Simulation summary

Calculations on the (Au(Si)–Sn(Si)) defect complex in diamond cubic elemental silicon (space group Fd3̄m, cubic) (charge +1, spin 1, about C3v symmetry, nucleus: Si with 3 Si at 2.34 to 2.36 Å and 1 Au at 2.42 Å, 2.42 Å from the atom with the most spin, mean of 3 alike) with HSE06 hybrid DFT (remark: the ground state is unsure; the isotropic part lacks core polarization) yield a weakest principal silicon-29 hyperfine coupling of -16.3 MHz, a median-magnitude eigenvalue of A(²⁹Si) of -17.1 MHz and a silicon-29 hyperfine interaction along the principal axis of strongest coupling of -63.0 MHz.
Calculations on S on C's site next to vanadium (V, which isn't a vacancy) on Si's site in 4H-SiC (space group P63mc) (4H polytype, charge +2, spin 1/2, on the quasi-cubic site of C and the quasi-cubic site of Si, about Cs symmetry, nucleus: Si with 4 C at 1.87 to 1.90 Å, 3.19 Å from the atom with the most spin, mean of 2 alike) with HSE06 hybrid DFT (remark: the isotropic part lacks core polarization) yield a weakest principal silicon-29 hyperfine coupling of -6.86 MHz, a median-magnitude eigenvalue of A(²⁹Si) of -7.29 MHz and a silicon-29 hyperfine interaction along the principal axis of strongest coupling of -8.90 MHz.
With HSE06 hybrid DFT, we obtain for the (Mg(Si)–Si(N)) defect complex in β-trisilicon tetranitride (charge 0, spin 1/2, on the N site with 3 Si at a mean 1.73 Å, about Cs symmetry, nucleus: Si with 3 N at 1.74 to 1.77 Å and 1 Mg at 2.45 Å, 3.11 Å from the atom with the most spin) (remark: the isotropic part lacks core polarization) a weakest principal silicon-29 hyperfine coupling of -509 MHz, a median-magnitude eigenvalue of A(²⁹Si) of -514 MHz and a silicon-29 hyperfine interaction along the principal axis of strongest coupling of -616 MHz.